Simulation summary

Task: estimate the revTPSS result for TaGe [Immm].
Answer: density of states within about 0.2 eV of the Fermi energy 0.224 states/eV per atom and Fermi-surface average of vF 4.111 10⁵ m/s

Q: What does HSE give for CrRh2Sn [Fm-3m]?
A: The density of states within about 0.2 eV of the Fermi energy is 0.340 states/eV per atom, the degree of spin polarisation around EF is 71.83 % and the largest local spin magnetic moment μ_spin is 3.562 μB.